formula, symmetry, functional, remark, formation energy [eV atom⁻¹]
trigonal copper indium aluminum oxide CuIn2AlO5, P3m1, LDA, doubtful: it includes the strain energy of another functional's geometry, -1.8
Hg4ZnSe2Te3, R3m, LDA, -, -0.1
orthorhombic Mg8SeTe7, Fmm2, PBEsol+D3, doubtful: it includes the strain energy of another functional's geometry, -0.8
YSeF, C2/m, SCAN+rVV10, -, -3.2